DFT results

| Crystal | Symmetry | Method | Remark | Incompressibility [GPa] | experiment |
|---|---|---|---|---|---|
| cubic Pb4 S3 Te1 | Pm-3m | DFT-PBE | - | 47 | - |
| monoclinic Ni1 Ru1 Si2 | P2_1 | DFT-PBEsol | - | 234 | - |
| tetragonal C1 Co2 Ir2 | P4/mmm | PET-OMat-S (machine-learned potential) | - | 234 | - |
| CuAu-ordered InGaP2 | - | DFT-PBE | - | 67 | - |
| hexagonal Ag2 Co1 Sn2 | P-6m2 | PET-OMat-S (machine-learned potential) | - | 91 | - |
| monoclinic Co3 Cu2 Ni1 | C2/m | EAM (force field) | - | 162 | - |
| triclinic As1 In4 O10 P1 | P1 | MACE-MPA-0 (machine-learned potential) | - | 85 | - |
| cubic Pd | Fm-3m | SevenNet-0 (machine-learned potential) | - | 164 | bulk modulus 193.1 GPa (fcc, 298 K, derived from single-crystal elastic constants) |
| trigonal C1 Hf1 Mo1 | P3m1 | DFT-PBE | - | 210 | - |
| orthorhombic Pd1 Pt1 Zn2 | Cmcm | PET-OMAD-S (machine-learned potential) | - | 168 | - |
| In2AlGaO6 | R3 | DFT (LDA) | - | 211 | - |
| monoclinic Ge1 Re2 Si1 | P2_1 | PET-OMAD-S (machine-learned potential) | - | 237 | - |
| monoclinic Ni2 Rh1 Te4 | C2/m | MACE-MPA-0 (machine-learned potential) | - | 81 | - |
| Ta6SnPb | Pm-3 | PET-OMat-S (machine-learned potential) | doubtful: the cell is unstable against strain in DFT | 169 | - |
| tetragonal Cd1 Pb1 Se2 | P4/mmm | optB88-vdW | - | 50 | - |
| monoclinic Nb1 P2 Ta1 | Pc | DFT-PBEsol | - | 210 | - |